Computed values

Compound; Space group; System; Functional; Remark; Result
MoMn2Al; Fm-3m; -3% biaxial strain in the (001) plane; PBEsol; -; lowest optical phonon at the zone centre (negative if imaginary) 201.0 cm⁻¹
InGa3N4; R3m; +0.75% shear strain between [1-100] and [11-20]; SevenNet-0 (machine-learned potential); -; lowest optical phonon at the zone centre (negative if imaginary) 76.59 cm⁻¹
AgHS; Aem2; -; LDA; doubtful: it relaxed to a cell whose proportions differ from the given one's by over 8%; lowest optical phonon at the zone centre (negative if imaginary) 53.67 cm⁻¹
Zn5Ag; #123; -; HISS; -; lowest optical phonon at the zone centre (negative if imaginary) 59.97 cm⁻¹
BaCu2O2; #141; [100]–[001] shear strain: +4.5%; rigid-ion Morse (force field); -; lowest optical phonon at the zone centre (negative if imaginary) -40.65 cm⁻¹
TiGeO4; #65; uniaxial [001] strain of +1.5%; r²SCAN; -; "lowest optical phonon at the zone centre (negative if imaginary) 131.7 cm⁻¹; mean lattice thermal conductivity at 300 K 20.62 W/(m K); mean lattice thermal conductivity at 300 K with a single isotope of each element 20.96 W/(m K)"
Ba2LaTaO6; R-3; +2.4% uniaxial strain along [1-100], other dimensions held; HSE06; -; lowest optical phonon at the zone centre (negative if imaginary) 39.61 cm⁻¹
Y2IrSi; #38; uniaxial [001] strain of +2%; PBEsol; -; lowest optical phonon at the zone centre (negative if imaginary) 93.45 cm⁻¹
BaCd3Te4; #65; -; PBEsol; -; lowest optical phonon at the zone centre (negative if imaginary) -62.21 cm⁻¹
MgCd3S3Se; #156; at 1 GPa; LDA; -; lowest optical phonon at the zone centre (negative if imaginary) 30.42 cm⁻¹
InGa2AlSb2As2; #8; -; PBEsol; -; lowest optical phonon at the zone centre (negative if imaginary) 42.86 cm⁻¹
Mn2Fe2Ni; #107; uniaxial [001] strain of -0.5%; MEAM (force field); -; lowest optical phonon at the zone centre (negative if imaginary) 94.89 cm⁻¹
MoSeTe; #164; -; rVV10; -; lowest optical phonon at the zone centre (negative if imaginary) 21.14 cm⁻¹
MgTi2Cu3; #123; -; PBEsol; -; lowest optical phonon at the zone centre (negative if imaginary) 100.7 cm⁻¹
Ag4SrP2; R-3m; -; r²SCAN; -; lowest optical phonon at the zone centre (negative if imaginary) 37.40 cm⁻¹
TiV4W; #216; biaxial ε_∥ = +2%, (001) plane; LDA; -; lowest optical phonon at the zone centre (negative if imaginary) 154.0 cm⁻¹